[GGA-PBEsol] CaCd2ZnSe4 in No. 160, at 2 GPa: theoretical bandgap energy = 0.80 eV
[r²SCAN] InGaSTe2 in Cc, -1.5% biaxial strain in the (001) plane, other dimensions held: theoretical bandgap energy = 1.72 eV